{"compound": "tetragonal Mg3TaIr4", "space_group": "P4/mmm", "method": "DFT-r2SCAN", "volume [Å³ per atom]": 15.0}
{"compound": "chalcopyrite copper gallium telluride", "experimental value": "band gap 1.23 eV (chalcopyrite)", "method": "an optimally tuned hybrid with spin-orbit coupling", "calculated band gap [eV]": 1.16}
{"compound": "Zr2TiN", "space_group": "Immm", "method": "DFT-r2SCAN", "phonon-limited resistivity at 300 K along the best direction [μΩ cm]": 21.87}
{"compound": "tetragonal Y3Ge2", "space_group": "P4/mbm", "method": "r²SCAN, from the optical spectrum", "plasma energy of the free electrons [eV]": 2.74}